Computed values

According to DFT (r2SCAN), SnHgSeTe [Pm] (remark: doubtful: it includes the strain energy of another functional's geometry) has a formation energy of -0.19 eV per atom.